GeBi₂Te₄ (space group I4̄m2) by LDA => frequency of the lowest Γ-point optical mode (negative values denote imaginary frequencies) -84.58 cm^-1
Ba₃ReH₇ (space group P6₃/mmc), in the unit cell of Sr₃ReH₇ by rVV10 (remark: doubtful: the gap is so narrow that the bands may be crossed or inverted) => calculated E_g (direct) 0.261 eV
IrNi₃Si₄ (space group Pm), ε_biax = -1% in the (100) plane by MACE-MPA-0 (machine-learned potential) => cell volume per atom 12.6 Å³/atom
Cd₃Cu₃P₄ (space group P4̄2m) by GGA-PBE => cell volume per atom 19.8 Å³/atom
AlInGa2Zn2O8 (space group Pm), -1.5% uniaxial strain along [100], other dimensions held by GGA-PBEsol (remark: doubtful) => harmonic average of the effective mass of holes over crystal directions 1.161 m_0
In2GaAlS6 (space group P-6m2) by GGA-PBE => cell volume per atom 21.5 Å³/atom
Zr₄WC₅ (space group R3̄m), ε_biax = +2% in the (0001) plane by GGA-PBEsol => calculated band gap 0.00 eV
TbCr2As2 (space group Pmmn) by GGA-PBE => cell volume per atom 18.7 Å³/atom
Mg₂SbCl (space group R3m) by GGA-PBEsol => harmonic average of the effective mass of holes over crystal directions 0.218 m_0
Gd3AlB (space group Pm-3m) by revPBE => net spin moment 4.41 μ_B/atom
HgZn₇Se₄S₄ (space group Pm) by GGA-PBE => average electron effective mass 0.11 m_0
iron(III) tantalate (FeTaO₄) (space group Cmm2) by LAK (remark: not the ground state) => net spin moment 0.83 μ_B/atom